Simulation summary

LaPrF6 in P321, #150 | r2SCAN+rVV10 | modulus of rigidity (G) 49 GPa | E 130 GPa
SrMoN2 in P63/mmc | DFT (r2SCAN) | calculated bandgap 0.0 eV
ZnTiN2 in P21, (10-2) surface | r2SCAN+rVV10 | surface energy per unit area 1.8 J m-2
CoBi3 in P2_1/c, #14 | r2SCAN+rVV10 | formation energy per atom 0.1 eV per atom
rhombohedral perovskite BiAlO3 | the study of doping limits (r2SCAN, against HSE06's band edges) | EF − EV at the p-type doping limit 1.01 eV | n-type Fermi-level pinning position below the conduction band edge 1.17 eV
HfNiAs in P-6m2, #187, nonmagnetic calculation | DFT (r2SCAN) | formation energy per atom -0.9 eV per atom
Bi26MnThAsSe18S2 in P1, #1 | r2SCAN+rVV10 (remark: the magnetic order is undecided) | net spin moment 0.1 μB per atom
PbGe2O5 in P2_1/c, #14 | hybrid DFT (HSE06) | formation energy per atom -1.6 eV per atom
Co3BeAl2 in P-3m1, #164 | DFT (r2SCAN) | formation energy per atom -0.4 eV per atom
Ca3LaH9 in P-3m1, wavelength: 450, thickness: 1000, diameter: 30, bias: 2, gap: HSE06, bands: semilocal | HSE06, with r2SCAN's spin-orbit correction | calculated bandgap of the photodiode absorber 1.60 eV
Cd14TiSe16 in P-42_1m, #113, Cu in an interstitial position (Cu_i) | r2SCAN+rVV10 (remark: may include the filling of a band) | Eb of one added Cu atom -0.44 eV
AgBi2O6 in P4_2/mnm, #136 | DFT-PBEsol | V/N 14 Å^3/atom